Calculated properties

| Crystal | Symmetry | Case | Theory | Remark | Result |
|---|---|---|---|---|---|
| tetragonal GeSi3 | P-4m2 | La_Si, ordered alloy, Wyckoff position 2g with 2 Si and 2 Ge neighbors at an average distance of 2.38 Å | DD-RSH-CAM | this method missed its lab check | most positive thermodynamically stable charge state 1 e; lowest stable charge state -1 e |
| amorphous InGaZnO4 generated with a cooling rate of 3 K/ps | - | O atom (bonded to 3 Ga; 2.68 Å from the defect) at an O vacancy holding one H (charge +1; as H on metal; the missing O was bonded to 3 Ga; nearest metals Ga at 1.6 Å, Ga at 2.1 Å, Ga at 2.7 Å, Ga at 2.8 Å and In at 3.3 Å) | r2SCAN meta-GGA | not checked against measurements; a learned potential made the glass; includes a lasting rearrangement of the glass; without the cell's charged background, about 0.2 eV higher per unit of positive charge; with the core hole its sign may differ | O 1s XPS binding energy shift (initial-state approximation) referenced to the mean of all O sites in the defect-free film 0.27 eV; ΔEB(O 1s, initial state) with respect to the same site in the defect-free cell 0.06 eV |
| ruthenocene on clean Ni(111) | - | coverage 1.20 per nm², reacted: split into RuC10H9 (on Ni) and H (on Ni), 1 C-H bond opened | r²SCAN+rVV10 | this method missed its lab check; other products may be lower | ΔE_ads, reactive, from the gas phase (exothermic < 0) -1.46 eV |
| the reaction Al(CH3)2BrCl* → Al(CH3)2Br* + Cl* on Al-terminated Al3Ti(110) | - | - | harmonic transition-state theory on optB88-vdW//rev-vdW-DF2 | the same calculation in rev-vdW-DF2 missed its lab check on barriers; an adsorbate has partly split; the path may rise further; only an estimate, as no saddle converged; further bonds break past the saddle | log10 kb (s⁻¹ per site, unit coverages) at 300 °C 8.8 |
| reaction Ni(CH3C(CH2)CH3)(tmeda)Cl* → Ni(tmeda)Cl* + CH3C(CH2)CH3* on Al/Ni-terminated NiAl(110) | - | tmeda: tetramethylethylenediamine | harmonic transition-state theory on RPBE//rev-vdW-DF2 | further bonds break past the saddle | log₁₀ of the forward rate constant kf (s⁻¹) at 200 °C 4.7; log₁₀ of the forward rate constant kf (s⁻¹) at 300 °C 6.3; log₁₀ of the forward rate constant kf (s⁻¹) at 400 °C 7.4; log10 kb (s⁻¹ per site, unit coverages) at 300 °C 1.7 |
| Si on In's site in free-standing monolayer InSe | - | - | r²SCAN+rVV10+SOC | a shallow level, mostly set by the cell's size; depends on the cell's size; such values missed their lab check | transition level ε(+1/0) measured from the VBM 1.66 eV; donor ionization energy (+1/0) 0.39 eV; charge-state transition energy E(+1/0) on the absolute vacuum scale -4.58 eV |
| alpha-Al2O3 | R-3c | C on Al's site next to Y on Al's site, charge +1, C1 symmetry, local vibrational mode: the 2nd highest of 3 | PBEsol at r²SCAN's lattice | its lab check passed, but had no case like this | harmonic wavenumber ν̃ 1399 cm^-1 |
| reaction Ru(acac)2(CO)2* → Ru(acac)2(CO)* + CO* on Ru(0001) precovered with 1.3 acac per nm² | - | 1.59 nm² cell, acac: acetylacetonate | RPBE//rev-vdW-DF2 | any barrier to entering the layer is left out | saddle-point energy with respect to the gaseous reactant 1.26 eV |
| zinc-blende InP | F-43m | vacancy of P, charge +2, spin 1/2, about C3v symmetry, nucleus: P with 4 In at 2.51 to 2.59 Å, 5.05 Å from the atom with the most spin, mean of 3 alike | DD-PBE0 on HSE06 geometries | this charge is never the stable one; the isotropic part lacks core polarization | isotropic ³¹P hyperfine coupling constant 2.15 MHz; axial hyperfine parameter b of phosphorus-31 (with A∥ = a + 2b) 5.58 MHz |
| Co(CH3)Cl adsorbed on the Co (0001) facet | - | - | rev-vdW-DF2 | - | total net Bader charge summed over the adsorbate atoms -0.42 e; Δφ on adsorption at 0.85 nm² per adsorbate -0.36 eV; highest-frequency harmonic mode of the adsorbate 2979 cm^-1 |
| hydroxylated monoclinic HfO2(-111), with 2.3 terminal OH and 2.3 bridging OH per nm², after adsorbing 6.1 HCl per nm² | - | removal of one surface atom as H2O(g), 1.31 nm² cell | r²SCAN+rVV10 | not checked against measurements; an upper bound | E_rem, lowest value among the sites found, any ligands sourced from the surface 0.89 eV |
| bare Cu(111) | - | tricarbonyl(1,3-cyclohexadiene)ruthenium adsorbed, 0.88 nm² cell | RPBE//r²SCAN+rVV10 | not checked against measurements; a lower, reacted state exists | molecular adsorption energy (negative if bound) 1.38 eV |